Calculations on Zr3O in R-3c with r²SCAN yield a highest mode slope of 5.6 cm-1/GPa, a highest mode Gruneisen parameter of 1.79, a least Gruneisen parameter of modes from 50 cm-1 of 0.7 and a bulk modulus of 140 GPa. With r2SCAN + spin-orbit coupling, we obtain for holes in rhombohedral Sb2Te2S in No. 166 (remark: The undoped crystal's own electrons and holes change the coefficient by 10 μV/K or more up to 10¹⁸ per cm³ at 300 K, up to 10¹⁹ at 600 K and up to 10¹⁹ at 900 K, and the second set's often at heavier doping and lower temperature too. Those values hang on the gap, and on giving electrons and holes the same relaxation time. r2SCAN usually makes a gap too narrow. HSE06 gives these bands a gap of 0.15 eV) a Seebeck coefficient at 300 K (doping 1e+18 per cm³) of 148 μV/K, a Seebeck coefficient at 300 K (doping 1e+19 per cm³) of 98 μV/K and a Seebeck coefficient at 300 K (doping 1e+20 per cm³) of 111 μV/K.